Calculated properties

HSE06 hybrid DFT gives Ir incorporated on the Ga sublattice (IrGa) in indium gallium zinc oxide [No. 10] (Ga and Zn ordered in rows, charge +3, spin 1/2, about Cs symmetry, nucleus: In with 6 O at 2.15 to 2.33 Å, 3.73 Å from the atom with the most spin) (remark: the isotropic part lacks core polarization) an indium-115 isotropic HFC constant of -8.02 MHz and a ¹¹⁵In anisotropic HF coupling A_aniso (A∥ = A_iso + 2A_aniso) of -0.15 MHz.